First-principles data

compound; space group; functional; remark; result
NbGaSr2O6; I4/m, tetragonal; r2SCAN; -; "electron density-of-states effective mass 5.6 m₀; NC (300 K) 3.3e+20 cm⁻³; CB1–CB2 separation 0.00 eV; hole effective mass mh* 1.9 m₀; effective hole mass for density of states calculations 6.6 m₀; Nv at 300 K 4.2e+20 cm⁻³"
NiCo3Y2Ge4; P-4m2, tetragonal; r2SCAN + SOC; -; "μ_orb of Ni (spins ∥ c) 0.015 Bohr magnetons; Ni orbital magnetic moment (spin quantization axis along a) 0.006 Bohr magnetons"
IrYAs; I41md, tetragonal; r2SCAN; -; ρλ product along the least favorable axis 42.9 ×10⁻¹⁶ Ω m²
Bi2PtS; R-3m, rhombohedral; r2SCAN; -; "bandwidth of hyperbolic dispersion 0.00 eV; average interband dielectric loss factor ε″ over the 800–2500 nm band 39"
Co5Ca2Si4; Fmmm, orthorhombic; r2SCAN; -; "Ca 3d PDOS at EF (states/eV/Ca atom) 0.23; Co 3d PDOS at EF (states/eV/Co atom) 0.34; Si 3p PDOS at EF (states/eV/Si atom) 0.20"
Sn3PbCl8; Pm-3m, cubic; r2SCAN+rVV10 shifted to the HSE06 gap; -; "optical absorption edge at 10 μm⁻¹ (direct transitions only) 4.55 eV; α_direct at λ = 589 nm 0.00 per μm; ideal PCE at 0.5 μm absorber thickness (direct transitions only) 0.0 %"
La2Pd6Ga; P-3m1; r2SCAN; -; "per-atom electron population of the occupied La(5d) states 2.0; barycentre of the filled part of the La 5d band referenced to the Fermi energy -3.02 eV; per-atom electron population of the occupied La(4f) states 0.2; barycentre of the filled part of the La 4f band referenced to the Fermi energy -2.60 eV; per-atom electron population of the occupied Pd(4d) states 9.3; barycentre of the filled part of the Pd 4d band referenced to the Fermi energy -3.19 eV"
TaSnSe2; P63/mmc, hexagonal; r2SCAN; -; DOS at the Fermi level (SOC included) 0.32 per eV per atom
KTlWF6; P-31c; r2SCAN+U; -; "Bader volume averaged over K sites 20.6 Å³; Bader volume averaged over Tl sites 33.2 Å³; Bader volume averaged over W sites 11.3 Å³; Bader volume averaged over F sites 17.6 Å³"
RuCuSr2O6; Cm, monoclinic; r2SCAN shifted to the HSE06 gap; -; "theoretical absorption onset relative to the band gap 0.07 eV; optical absorption edge at 10 μm⁻¹ (direct transitions only) 1.47 eV; α_direct at λ = 589 nm 27 per μm; ideal PCE at 0.5 μm absorber thickness (direct transitions only) 31.0 %"
spinel Cu2GeO4; I41/amd; r2SCAN; -; "rate of change of the band gap with pressure 13.4 meV/GPa; theoretical bandgap volume deformation potential αV -0.94 eV; theoretical direct band gap deformation potential ∂Eg,dir/∂ln V -0.76 eV; log-log slope of magnetic moment versus volume 0.00; bulk modulus (K) 70.2 GPa"
SnAuBa4; C2/c, monoclinic; r2SCAN; -; ρλ product along the least favorable axis 140 ×10⁻¹⁶ Ω m²
Cu7Pt5; C222, orthorhombic; r2SCAN; -; theoretical SOC-corrected band gap 0.00 eV
PtMg11Y; C2/m, monoclinic; r2SCAN; -; "Y 4d PDOS at EF (states/eV/Y atom) 1.84; Pt 5d PDOS at EF (states/eV/Pt atom) 0.20"
Ni2ZrP2; P-3m1, trigonal; r2SCAN; -; ΔHf -1.0 eV per atom
SrKAs; Pnma, orthorhombic; r2SCAN+rVV10; -; conduction-band effective mass 0.23 m₀
V2Ga2O7; C2/c, monoclinic; r2SCAN+U; -; mean V spin moment together with the spin it induces in its surroundings 1 Bohr magnetons
SnCuTe2; P2/m, monoclinic; r2SCAN+rVV10; -; "imaginary part of the interband dielectric function at 3 eV 18; imaginary part of the interband dielectric function at 5 eV 8.3"
V7S12; C2/m, monoclinic; r2SCAN+rVV10; -; "log-log slope of magnetic moment versus volume 2.10; bulk modulus (K) 54.6 GPa"
Sn2Au3Yb2; R-3m, rhombohedral; r2SCAN; -; ρλ product along the least favorable axis 47.1 ×10⁻¹⁶ Ω m²
SnGeTe2; R-3m, rhombohedral; r2SCAN+rVV10; -; "electron density-of-states effective mass 0.89 m₀; NC (300 K) 2.1e+19 cm⁻³; CB1–CB2 separation 0.00 eV; hole effective mass mh* 0.032 m₀; effective hole mass for density of states calculations 0.060 m₀; Nv at 300 K 3.6e+17 cm⁻³"
NaErW2O8; I-4; r2SCAN; -; energy separation between the two highest valence bands 0.00 eV
RhTe2Br; C2/m; r2SCAN+rVV10 shifted to the HSE06 gap; -; "theoretical absorption onset relative to the band gap 0.70 eV; optical absorption edge at 10 μm⁻¹ (direct transitions only) 1.71 eV; α_direct at λ = 589 nm 29 per μm; ideal PCE at 0.5 μm absorber thickness (direct transitions only) 9.9 %"
Al3OsGd3Ge2; P-62m, hexagonal; r2SCAN; -; "imaginary part of the interband dielectric function at 3 eV 21; imaginary part of the interband dielectric function at 5 eV 9.8"
Pt2RuHf; P4/mmm, tetragonal; r2SCAN; -; "mean Bader charge on hafnium atoms 1.87 e; mean Bader charge on ruthenium atoms -0.24 e; mean Bader charge on platinum atoms -0.81 e"
LaIr2GaP; P4/nmm; r2SCAN; -; V/N 18 Å3/atom
SrCa2Ag; Cmcm; r2SCAN; metallic, and in good metals electrons carry most of the heat; "bulk/shear modulus ratio 3.10; compressional wave velocity 3.12 km s⁻¹; shear-wave speed cs 1.48 km s⁻¹; Debye sound velocity vD 1.67 km s⁻¹; T_Debye 149 K; minimum lattice contribution to the thermal conductivity 0.31 W m⁻¹ K⁻¹"
Ga2ZnSr8; C2/m, monoclinic; r2SCAN; -; "elastic constant C11 24.5 GPa; elastic constant C12 13.6 GPa; elastic constant C13 9.8 GPa; elastic constant C22 35.5 GPa; elastic constant C23 14.6 GPa; elastic constant C33 31.8 GPa"
AlCu3; P4/mmm, tetragonal; r2SCAN; -; electronic DOS at the Fermi energy 0.28 per eV per atom
UOIBr; Pc, monoclinic; r2SCAN+rVV10; -; "per-atom electron population of the occupied I(5p) states 5.1; VBM-referenced center of mass of the occupied I 5p partial DOS -2.28 eV; per-atom electron population of the occupied Br(4p) states 5.2; VBM-referenced center of mass of the occupied Br 4p partial DOS -3.10 eV"
FeNa2KO3; Pnma, orthorhombic; r2SCAN+U; -; "elastic constant C11 109 GPa; elastic constant C12 43.0 GPa; elastic constant C13 35.5 GPa; elastic constant C22 111 GPa; elastic constant C23 40.5 GPa; elastic constant C33 91.4 GPa"
Zr2MgScN; P4/mmm, tetragonal; r2SCAN; -; "per-atom electron population of the occupied Sc(3d) states 1.9; barycentre of the filled part of the Sc 3d band referenced to the Fermi energy -1.66 eV; per-atom electron population of the occupied Zr(4d) states 3.1; barycentre of the filled part of the Zr 4d band referenced to the Fermi energy -1.76 eV; per-atom electron population of the occupied N(2p) states 4.1; barycentre of the filled part of the N 2p band referenced to the Fermi energy -4.70 eV"